## surface reaction Ir(hfac)(CO)2* -> Ir(CF3C(O)CC(CF3)O)(CO)2* + H* over the (211) facet of Ir precovered with 2.2 B per nm², 1.82 nm² cell, hfac: hexafluoroacetylacetonate
harmonic transition-state theory on RPBE//rev-vdW-DF2 results
remark: may be too fast, as any rise to the separated fragments isn't counted
log10 of the forward rate constant in s⁻¹ (200 °C): -6.5
log10 of the forward rate constant in s⁻¹ (300 °C): -3.1
log10 of the forward rate constant in s⁻¹ (400 °C): -0.7
log10 of the reaction probability per collision from the gas (300 °C): -8.0